With HISS, we obtain for an O vacancy near the interface of monoclinic HfO2(001) on amorphous SiO2 (0.8 Å into the monoclinic HfO2 from interface 2) (remark: one site in one model; one charge is only metastable; the same calculation in HSE06 missed its lab check) a Fermi level above the monoclinic HfO2 VBM at which charge states -1 and -2 have equal formation energy of 6.71 eV.